First-principles data

DFT (r2SCAN) run on Mg2SSe [P3m1], As substituting for S (site 1 of 2), 1 in 8 finished: total magnetic moment per cell = 1.001 Bohr magnetons, maximum spin magnetic moment on a single atom = 0.324 Bohr magnetons
DFT (PBE) run on cubic spinel cadmium indate, neutral V_Cd center, supercell size: 28 atoms finished: total magnetic moment per cell = 1.999 Bohr magnetons, maximum spin magnetic moment on a single atom = 0.393 Bohr magnetons
vdW-DF run on Mg3ZnO4 [Pm-3m], Ga substituting for Mg, 1 in 12 (remark: doubtful) finished: total magnetic moment per cell = 0.379 Bohr magnetons, maximum spin magnetic moment on a single atom = 0.106 Bohr magnetons
DFT (PBE) run on HfZrSi2O8 [I-4, #82], neutral V_Si center (site 2 of 2), supercell size: 24 atoms finished: total magnetic moment per cell = 4 Bohr magnetons, maximum spin magnetic moment on a single atom = 0.431 Bohr magnetons
DFT (PBEsol) run on Li3OCl [Pm-3m], neutral Cl vacancy, 40-atom cell finished: total magnetic moment per cell = 1 Bohr magnetons, maximum spin magnetic moment on a single atom = 0.012 Bohr magnetons
PBEsol+D3(BJ) run on MgZnGe2O6 [R3, #146], neutral Mg_Ge center (site 2 of 2), supercell size: 40 atoms finished: total magnetic moment per cell = 2 Bohr magnetons, maximum spin magnetic moment on a single atom = 0.196 Bohr magnetons
PBE+D3(BJ) run on Ge3Si3N8 [Pm, #6], neutral V_N center (site 5 of 8), supercell size: 28 atoms (remark: doubtful) finished: total magnetic moment per cell = 0.369 Bohr magnetons, maximum spin magnetic moment on a single atom = 0.044 Bohr magnetons
DFT (PBEsol) run on Sc3InN4 [Cmmm, #65], neutral V_In center, supercell size: 32 atoms (remark: doubtful) finished: total magnetic moment per cell = 0.002 Bohr magnetons, maximum spin magnetic moment on a single atom = 0.000 Bohr magnetons